Within r2SCAN+rVV10//rev-vdW-DF2, SiH4 adsorbed on a silicon-terminated Mo3Si(110) slab precovered with 8.9 chlorine atoms per nm² (1.35 nm² cell) (remark: the same calculation in rev-vdW-DF2 missed its lab check on clean surfaces) is found to have an adsorption energy (negative values indicate binding) of -0.25 eV.